## 5-layer stack of BN in Ab Bc Cb Ba Ac stacking, stacking listed bottom to top, anions in uppercase
DFT-LDA results
remark: not checked against measurements
lattice parameter fixed to that of the isolated monolayer: 2.489 Å
dipole potential step (upper vacuum relative to lower vacuum): 448.8 mV
P_2D (out of plane, positive upward): 3.974 pC/m

## 5-layer stack of WS2 in AbA CaC BcB CbC BaB stacking, stacking listed bottom to top, anions in uppercase
optB86b-vdW results
remark: not checked against measurements
lattice parameter fixed to that of the isolated monolayer: 3.168 Å
interlayer binding energy per interface: 25.17 meV/Å²
dipole potential step (upper vacuum relative to lower vacuum): 57.7 mV
P_2D (out of plane, positive upward): 0.511 pC/m

## bilayer MoS2 (0° twist, sliding from AbA BcB to AbA CaC), strain: +1% biaxial, stacking order: bottom → top, anions: uppercase
DFT-LDA results
remark: not checked against measurements
in-plane lattice constant held at that of the equally strained single layer: 3.152 Å
change in electrostatic potential difference across the slab (vacuum above minus vacuum below): 178.3 mV
switchable 2D polarisation (half the magnitude of the change in vertical dipole per unit area): 0.789 pC/m
energy barrier for interlayer sliding: 20.45 meV per unit cell
area-normalized sliding barrier: 2.378 meV/Å²
critical shear stress for interlayer sliding: 671 MPa

## 4-layer stack of H-MoTe2 in AbA BcB CaC BcB stacking, stacking listed bottom to top, anions in uppercase
r2SCAN+rVV10 results
lattice parameter fixed to that of the isolated monolayer: 3.536 Å